Relaxed structures from a DFT study of Ni on In's site at the P core of the perfect 60° dislocation in InP (F-43m)

They can include metastable forms and reference structures, such as a clean host or a free molecule. Learned potentials proposed many of the starting structures, and made any amorphous part.

The defect in the dipole's cell (In287NiP288, net moment 1 μB), relaxed in r2SCAN:
576
Lattice="19.6787 -20.5315 -0.9592 23.5939 20.5315 0.4259 0 0 16.707" pbc="T T T"
P 23.929 -3.854 -0.064
In 19.044 -2.979 -0.071
In 26.342 -2.996 -0.058
P 16.701 -3.884 0.034
P 21.708 -7.26 0.121
P 29.091 -7.197 0.136
In 24.115 -6.415 0.088
P 31.578 -3.572 0.092
P 21.512 -17.534 0.213
In 23.973 -16.669 0.206
P 24.137 -14.1 0.224
In 26.585 -13.273 0.228
P 26.643 -10.683 0.19
In 21.776 -9.822 0.199
In 29.078 -9.812 0.215
In 16.895 -6.421 0.208
In 31.518 -6.229 0.192
P 11.408 -0.586 0.239
In 16.805 -16.675 0.272
P 16.945 -14.121 0.339
In 19.342 -13.241 0.263
P 19.375 -10.685 0.26
In 14.612 -9.83 0.403
P 14.533 -7.3 0.418
In 34.21 -2.891 0.41
P 12.229 -10.681 0.548
In 11.946 -3.058 0.519
P 42.142 -0.462 0.588
In 37.472 0.447 0.618
In 9.764 -6.463 0.681
P 35.001 -0.412 0.697
P 7.403 -7.345 0.765
P 37.997 2.97 0.772
In 33.45 4.07 0.944
In 35.849 7.332 0.895
P 9.639 -3.973 1.044
In 5.516 -2.997 1.018
P 33.44 6.575 1.004
In 1.322 0.465 1.113
P 31.092 3.185 1.071
In 31.02 10.679 1.102
P 6.035 -0.476 1.151
In 8.565 0.283 1.217
P 9.212 2.822 1.217
In 28.66 7.35 1.176
P 28.621 9.872 1.208
In 11.787 3.575 1.28
P 11.772 6.232 1.255
P 26.312 6.417 1.304
In 14.184 7.2 1.318
P 14.208 9.819 1.256
P 21.489 9.813 1.343
In 16.645 10.67 1.324
In 23.889 10.692 1.309
P 23.961 13.25 1.35
P 16.73 13.257 1.328
In 26.358 14.148 1.304
P 16.859 2.954 1.44
In 26.447 3.873 1.357
P 19.117 6.388 1.38
In 21.52 7.251 1.369
In 19.178 14.097 1.368
P 19.418 16.661 1.437
P 26.653 16.689 1.437
In 21.882 17.546 1.442
P 14.924 -0.555 1.453
P 24.107 2.954 1.467
In 19.265 3.822 1.469
In 17.264 0.402 1.626
P 22.16 -0.469 1.719
P 29.323 -0.423 1.713
In 24.524 0.421 1.709
P 20.272 -3.853 2.04
In 22.657 -2.996 1.999
In 31.423 0.859 2.024
P 27.679 -3.809 2.067
In 15.481 -3.006 2.094
In 30.121 -2.899 2.117
P 25.373 -7.252 2.189
In 20.483 -6.404 2.204
In 27.796 -6.388 2.207
In 20.353 -16.66 2.307
P 20.52 -14.102 2.347
In 22.94 -13.239 2.312
P 22.989 -10.673 2.289
P 30.278 -10.734 2.316
In 25.413 -9.829 2.271
P 18.104 -7.277 2.294
P 32.733 -7.165 2.304
P 17.932 -17.566 2.352
In 15.801 -13.228 2.438
In 18.185 -9.823 2.354
P 15.801 -10.69 2.474
In 13.332 -6.464 2.52
In 35.206 -6.389 2.453
P 13.195 -3.939 2.529
P 35.401 -3.809 2.506
In 11.025 -9.852 2.643
In 37.922 -2.987 2.57
P 10.969 -7.339 2.717
P 38.565 -0.477 2.7
In 41.019 0.436 2.682
In 34.048 0.684 2.827
In 6.281 -6.462 2.87
Ni 8.737 -3.071 2.918
In 36.945 3.938 2.874
P 6.726 -3.976 3.028
P 34.557 3.166 3.01
P 37.004 6.466 2.966
In 32.259 7.379 3.109
P 9.595 -1.031 3.231
P 2.452 -0.431 3.195
In 4.926 0.445 3.235
In 29.916 4.048 3.172
P 32.213 9.889 3.182
P 5.476 2.979 3.251
In 7.988 3.773 3.274
P 8.106 6.361 3.28
P 29.869 6.556 3.252
In 10.569 7.174 3.327
In 13.004 10.74 3.329
In 27.45 10.717 3.31
In 13.584 0.262 3.427
P 13.149 2.836 3.389
P 15.454 6.369 3.423
In 25.113 7.276 3.396
P 17.864 9.811 3.418
P 25.07 9.825 3.39
In 20.285 10.668 3.431
P 27.48 13.252 3.377
In 22.789 14.114 3.444
P 27.647 3.006 3.451
In 15.561 3.782 3.498
In 22.895 3.836 3.544
P 22.735 6.391 3.46
In 17.876 7.234 3.459
P 20.37 13.235 3.453
P 23.038 16.67 3.521
In 25.466 17.581 3.497
P 20.516 2.962 3.577
P 18.539 -0.461 3.759
P 25.76 -0.477 3.832
In 20.913 0.418 3.773
In 28.077 0.494 3.763
P 23.929 -3.854 4.114
In 19.035 -2.979 4.106
In 26.341 -2.996 4.119
P 16.688 -3.882 4.206
P 21.708 -7.261 4.299
P 29.091 -7.196 4.312
In 24.115 -6.416 4.266
P 31.579 -3.571 4.269
P 21.513 -17.535 4.39
In 23.974 -16.667 4.379
P 24.137 -14.099 4.4
In 26.586 -13.273 4.403
In 19.342 -13.241 4.441
P 19.375 -10.685 4.439
P 26.643 -10.683 4.366
In 21.776 -9.822 4.376
In 29.078 -9.812 4.391
In 16.897 -6.419 4.379
In 31.519 -6.229 4.368
P 11.416 -0.615 4.378
In 16.805 -16.675 4.45
P 16.945 -14.121 4.516
In 14.615 -9.842 4.573
P 14.54 -7.314 4.581
In 11.993 -3.08 4.617
In 34.21 -2.891 4.587
P 12.226 -10.679 4.706
In 9.736 -6.455 4.772
P 9.596 -3.918 4.753
P 42.143 -0.462 4.764
In 37.472 0.447 4.796
P 35.001 -0.412 4.874
P 37.997 2.97 4.949
P 7.388 -7.346 4.954
In 5.481 -2.987 5.035
In 33.449 4.069 5.121
In 35.847 7.332 5.067
P 31.092 3.184 5.248
P 33.439 6.574 5.181
P 6.095 -0.482 5.294
In 8.657 0.295 5.262
In 1.324 0.463 5.284
P 9.227 2.842 5.342
In 31.016 10.677 5.29
In 11.794 3.596 5.447
P 11.775 6.245 5.429
In 28.659 7.349 5.354
P 14.21 9.823 5.432
P 28.617 9.871 5.389
In 26.447 3.872 5.534
P 26.311 6.416 5.481
In 14.188 7.205 5.495
In 21.519 7.249 5.546
P 21.488 9.812 5.518
In 16.646 10.672 5.501
In 23.887 10.691 5.484
P 23.959 13.248 5.524
P 16.731 13.258 5.504
In 19.179 14.097 5.545
In 26.355 14.148 5.475
P 26.629 16.692 5.545
P 14.918 -0.552 5.643
P 16.858 2.951 5.619
P 24.106 2.953 5.644
In 19.264 3.82 5.647
P 19.116 6.387 5.557
P 19.418 16.661 5.613
In 21.883 17.547 5.616
In 17.263 0.399 5.807
P 22.159 -0.47 5.896
P 29.323 -0.423 5.89
In 24.523 0.42 5.886
P 20.269 -3.855 6.214
P 27.679 -3.809 6.245
In 22.654 -2.998 6.176
In 31.422 0.859 6.202
In 15.442 -3.015 6.26
In 30.122 -2.899 6.295
In 25.413 -9.829 6.448
P 25.373 -7.253 6.367
In 20.48 -6.406 6.381
In 27.796 -6.388 6.384
P 17.932 -17.565 6.53
In 20.354 -16.661 6.484
P 20.52 -14.102 6.525
In 22.94 -13.239 6.489
P 22.989 -10.673 6.467
P 30.278 -10.732 6.492
In 18.183 -9.822 6.531
P 18.099 -7.275 6.47
P 32.733 -7.164 6.48
In 15.801 -13.228 6.616
In 35.207 -6.388 6.63
P 15.798 -10.69 6.652
In 13.341 -6.495 6.682
P 13.153 -3.981 6.678
P 35.402 -3.808 6.682
In 37.923 -2.987 6.747
In 11.017 -9.839 6.788
P 10.954 -7.315 6.829
P 38.566 -0.475 6.878
In 41.02 0.436 6.858
In 34.049 0.684 7.005
In 6.276 -6.446 7.058
In 8.755 -3.159 7.061
In 36.945 3.939 7.05
P 37.003 6.468 7.139
P 6.364 -3.914 7.19
P 34.557 3.166 7.187
In 29.916 4.047 7.349
In 32.259 7.375 7.287
P 2.475 -0.433 7.357
In 4.956 0.435 7.375
P 5.486 2.973 7.417
In 7.999 3.757 7.429
P 8.11 6.352 7.447
P 29.868 6.555 7.429
P 32.213 9.885 7.362
P 9.521 -0.727 7.465
In 10.569 7.177 7.503
In 13.005 10.741 7.505
In 27.442 10.721 7.488
In 13.559 0.265 7.611
P 13.138 2.843 7.564
P 27.646 3.005 7.628
P 15.453 6.369 7.6
P 22.733 6.39 7.637
In 17.876 7.233 7.636
In 25.112 7.275 7.573
P 17.864 9.811 7.594
P 25.065 9.824 7.568
In 20.285 10.668 7.608
P 20.371 13.235 7.629
P 27.474 13.257 7.557
In 22.79 14.115 7.618
In 25.492 17.582 7.645
In 15.555 3.782 7.674
In 22.894 3.835 7.721
P 23.054 16.67 7.686
P 20.515 2.96 7.755
P 18.538 -0.461 7.938
In 28.076 0.493 7.94
P 25.759 -0.478 8.009
In 20.912 0.417 7.95
P 23.926 -3.856 8.29
In 19.022 -2.983 8.274
In 26.339 -2.998 8.296
In 24.113 -6.418 8.444
P 16.67 -3.879 8.372
P 31.581 -3.571 8.446
In 23.982 -16.674 8.55
P 26.645 -10.686 8.54
P 21.705 -7.262 8.477
P 29.092 -7.196 8.489
In 31.52 -6.228 8.545
P 21.521 -17.54 8.562
In 16.806 -16.674 8.629
P 24.14 -14.104 8.573
In 26.589 -13.277 8.572
In 19.342 -13.241 8.62
P 19.372 -10.684 8.617
In 21.774 -9.823 8.554
In 29.078 -9.811 8.567
In 16.888 -6.416 8.553
P 11.42 -0.642 8.577
P 16.943 -14.119 8.696
In 14.61 -9.843 8.753
P 14.53 -7.314 8.763
In 12.051 -3.091 8.815
In 34.215 -2.892 8.765
P 12.216 -10.667 8.864
P 42.153 -0.464 8.935
In 9.815 -6.605 8.992
In 37.474 0.45 8.973
P 7.405 -7.335 9.125
P 9.785 -4.118 9.128
P 35.003 -0.411 9.051
P 37.996 2.975 9.127
In 35.845 7.342 9.234
In 5.358 -2.935 9.296
In 33.449 4.069 9.297
P 31.092 3.183 9.424
P 33.44 6.574 9.359
P 6.048 -0.452 9.495
In 8.574 0.394 9.522
In 1.338 0.456 9.451
P 9.217 2.902 9.545
In 28.658 7.349 9.531
In 31.01 10.684 9.465
In 11.797 3.609 9.631
P 11.775 6.255 9.607
P 14.211 9.826 9.609
P 28.615 9.871 9.564
In 26.446 3.872 9.711
P 19.115 6.387 9.734
P 26.31 6.417 9.658
In 14.19 7.209 9.672
In 21.519 7.248 9.723
P 21.485 9.81 9.696
In 16.648 10.673 9.677
In 23.883 10.689 9.662
P 23.949 13.246 9.703
P 16.732 13.259 9.68
In 19.18 14.097 9.72
In 26.343 14.148 9.657
P 14.918 -0.554 9.817
P 16.856 2.954 9.795
P 24.106 2.952 9.821
In 19.263 3.821 9.824
P 19.426 16.66 9.786
P 26.549 16.696 9.754
In 21.893 17.545 9.784
In 17.26 0.403 9.983
P 22.159 -0.47 10.073
P 29.323 -0.424 10.066
In 24.523 0.419 10.062
In 22.646 -2.999 10.349
P 20.258 -3.854 10.387
P 27.679 -3.811 10.42
In 31.423 0.858 10.377
P 25.374 -7.258 10.543
In 15.487 -3.005 10.461
In 30.121 -2.9 10.47
P 22.99 -10.678 10.642
In 25.415 -9.836 10.625
P 18.09 -7.271 10.646
In 20.474 -6.405 10.556
In 27.796 -6.39 10.56
P 17.937 -17.569 10.705
In 20.36 -16.667 10.659
P 20.523 -14.107 10.7
In 22.944 -13.246 10.665
P 30.28 -10.727 10.67
In 18.177 -9.818 10.707
P 32.736 -7.162 10.657
In 15.797 -13.223 10.794
P 15.791 -10.684 10.835
In 35.209 -6.387 10.807
In 13.352 -6.473 10.872
P 13.207 -3.953 10.886
P 35.411 -3.807 10.86
In 37.937 -2.988 10.924
In 11.042 -9.895 10.994
In 41.028 0.431 11.031
P 11.003 -7.388 11.065
P 38.572 -0.475 11.052
In 6.284 -6.446 11.231
In 34.05 0.684 11.181
In 36.942 3.951 11.226
In 8.772 -3.171 11.271
P 36.995 6.482 11.315
P 6.376 -3.913 11.363
P 34.557 3.167 11.364
P 2.452 -0.431 11.546
In 29.916 4.046 11.525
In 32.256 7.376 11.462
P 32.216 9.886 11.534
P 9.521 -0.731 11.638
In 4.92 0.458 11.577
P 5.482 2.988 11.604
In 7.991 3.795 11.631
P 8.107 6.378 11.634
P 29.867 6.553 11.605
P 13.138 2.842 11.741
In 10.571 7.183 11.684
P 25.065 9.826 11.744
In 13.007 10.744 11.683
In 27.442 10.722 11.665
P 27.48 13.259 11.73
In 13.553 0.26 11.779
P 27.646 3.005 11.804
P 15.452 6.369 11.777
P 22.734 6.391 11.814
In 17.874 7.233 11.813
In 25.113 7.276 11.75
P 17.862 9.81 11.772
In 20.282 10.666 11.785
P 20.365 13.233 11.808
In 22.782 14.111 11.799
P 20.515 2.962 11.931
In 15.554 3.781 11.852
In 22.895 3.836 11.897
P 23.021 16.667 11.878
In 25.442 17.587 11.858
P 18.539 -0.46 12.112
In 20.913 0.418 12.126
In 28.077 0.493 12.116
P 25.759 -0.478 12.185
P 23.926 -3.856 12.462
In 19.035 -2.979 12.463
In 26.338 -2.998 12.47
P 21.704 -7.262 12.649
In 24.112 -6.418 12.617
P 16.688 -3.877 12.576
P 31.581 -3.571 12.622
P 21.518 -17.541 12.744
In 23.979 -16.672 12.74
P 26.645 -10.687 12.724
In 21.774 -9.823 12.727
In 29.078 -9.813 12.747
P 29.092 -7.197 12.667
In 16.892 -6.414 12.74
In 31.519 -6.229 12.722
In 16.806 -16.675 12.801
P 24.139 -14.103 12.757
In 26.589 -13.278 12.767
In 19.342 -13.242 12.791
P 19.371 -10.685 12.789
P 11.416 -0.624 12.768
P 16.943 -14.12 12.869
In 14.608 -9.829 12.938
In 34.214 -2.891 12.938
P 14.531 -7.299 12.958
In 12.055 -3.078 13.005
P 12.224 -10.675 13.084
P 42.145 -0.464 13.119
In 37.476 0.451 13.146
In 9.823 -6.607 13.181
P 35.005 -0.411 13.227
P 7.411 -7.335 13.297
P 9.796 -4.121 13.346
P 37.995 2.976 13.298
In 35.849 7.337 13.43
In 5.373 -2.939 13.477
In 33.45 4.069 13.474
P 33.441 6.575 13.533
In 1.325 0.457 13.641
P 31.093 3.184 13.601
In 31.014 10.683 13.637
P 6.039 -0.452 13.672
In 8.564 0.385 13.696
P 9.214 2.895 13.724
In 28.659 7.35 13.708
P 28.617 9.872 13.74
In 11.795 3.604 13.808
P 11.775 6.251 13.784
P 26.311 6.418 13.835
In 14.188 7.208 13.849
P 14.21 9.825 13.786
In 23.884 10.69 13.839
In 26.347 14.147 13.831
In 26.447 3.873 13.887
P 19.115 6.387 13.911
In 21.519 7.249 13.899
P 21.485 9.811 13.873
In 16.647 10.673 13.855
P 23.952 13.247 13.879
P 16.732 13.259 13.859
In 19.179 14.097 13.901
P 26.561 16.695 13.934
P 14.92 -0.556 13.987
P 16.856 2.953 13.972
P 24.107 2.954 13.998
In 19.263 3.821 14.001
P 19.426 16.66 13.974
In 21.895 17.544 13.988
P 22.161 -0.47 14.249
P 29.323 -0.423 14.243
In 17.261 0.401 14.158
In 24.524 0.421 14.239
In 22.658 -2.997 14.527
P 20.275 -3.855 14.567
P 27.678 -3.809 14.596
In 30.121 -2.899 14.646
In 31.424 0.858 14.553
P 25.372 -7.252 14.718
In 20.481 -6.406 14.734
In 27.795 -6.388 14.737
In 15.466 -3.005 14.651
In 20.354 -16.661 14.835
In 22.94 -13.24 14.843
P 22.988 -10.673 14.818
P 30.278 -10.735 14.848
In 25.412 -9.828 14.802
P 18.1 -7.275 14.825
P 32.733 -7.165 14.835
P 17.933 -17.566 14.881
P 20.52 -14.103 14.875
In 18.183 -9.822 14.884
In 15.8 -13.224 14.97
P 15.797 -10.686 15.01
In 35.206 -6.389 14.984
P 35.401 -3.809 15.036
In 13.334 -6.443 15.059
P 13.171 -3.922 15.109
In 37.922 -2.986 15.1
In 11.031 -9.849 15.196
P 38.565 -0.475 15.229
In 41.02 0.436 15.212
P 10.977 -7.334 15.294
In 6.285 -6.452 15.405
In 34.05 0.684 15.356
In 36.946 3.939 15.404
P 6.397 -3.923 15.539
In 8.803 -3.187 15.501
P 34.557 3.166 15.54
P 37.004 6.467 15.499
In 32.261 7.377 15.637
P 2.451 -0.431 15.73
In 29.917 4.048 15.702
P 32.219 9.887 15.707
P 9.519 -0.725 15.81
In 4.921 0.438 15.766
P 5.479 2.971 15.788
In 7.994 3.752 15.828
P 8.109 6.348 15.821
P 29.87 6.556 15.782
In 27.444 10.721 15.841
In 13.554 0.255 15.947
P 13.139 2.839 15.917
In 10.569 7.172 15.864
In 25.113 7.276 15.927
P 17.865 9.811 15.949
P 25.067 9.825 15.92
In 13.004 10.739 15.861
P 27.48 13.257 15.904
P 27.647 3.007 15.981
In 15.553 3.782 16.029
P 15.453 6.369 15.953
P 22.735 6.392 15.99
In 17.875 7.234 15.99
In 20.285 10.668 15.963
P 20.372 13.236 15.986
In 22.791 14.115 15.978
P 20.517 2.962 16.107
In 22.896 3.837 16.074
P 23.062 16.669 16.069
In 25.504 17.577 16.066
P 18.542 -0.461 16.288
In 20.915 0.419 16.302
In 28.077 0.495 16.293
P 25.76 -0.477 16.362
